{"compound": "Ga₃Mn", "space_group": "Pnma, orthorhombic", "method": "r2SCAN", "Vzz(Mn) [×10²¹ V/m²]": 3.00, "Mn-site field-gradient asymmetry parameter": 0.12, "Mn quadrupolar coupling magnitude [MHz]": 23.9, "Mn NQR frequency ν_NQR (highest line) [MHz]": 7.16}
{"compound": "Al₃CuTi₁₂", "space_group": "P4/mmm, tetragonal", "method": "r2SCAN", "average Bader charge of Ti [e]": 0.49, "average Bader charge of Cu [e]": -1.78, "average Bader charge of Al [e]": -1.36}